We ran DFT (r2SCAN) on a (0001)-oriented LuPtP surface (P-6m2) and found that its work function Φ is 2.50 eV.

When a (0 1 0)-oriented Ba23HfN8F24 surface (Cm) is calculated with DFT (r2SCAN), the work function Φ is 1.98 eV.

We ran r2SCAN+rVV10 on the (101) surface of TaIr2AlSb2 (I-42d) and found that its work function Φ is 4.65 eV.

We ran DFT (r2SCAN) on the (010) surface of Co9Ga8Sb2 (P-1) and found that its work function Φ is 4.36 eV.

We ran DFT (r2SCAN) on a (2 1 0)-oriented SrNd3Os4Si12 surface (Imm2) and found that its work function Φ is 4.09 eV.

When a (1 1 2)-oriented Ba5Sn3O surface (I4/mcm) is calculated with r2SCAN+rVV10, the work function Φ is 2.20 eV.

We ran DFT (r2SCAN) on a (0 1 2)-oriented SrRuIn4 surface (Pmma) and found that its work function Φ is 3.63 eV.

When the (0001) surface of Ti3PtAu2BN2 (P-3m1) is calculated with DFT (r2SCAN), the work function Φ is 5.12 eV.

We ran DFT (r2SCAN) on a (11-22)-oriented Co3Be2Al surface (P-3m1) (no spin) and found that its work function Φ is 4.46 eV.

When a (0 4 1)-oriented LaNi4Si surface (Cmmm) (no spin) is calculated with DFT (r2SCAN), the work function Φ is 3.60 eV.

We ran r2SCAN+rVV10 on a (11-20)-oriented Cs2PtZn surface (P-3m1) and found that its work function Φ is 1.95 eV.

We ran DFT (r2SCAN) on a (0001)-oriented CsC8 surface (P6/mmm) and found that its work function Φ is 2.05 eV.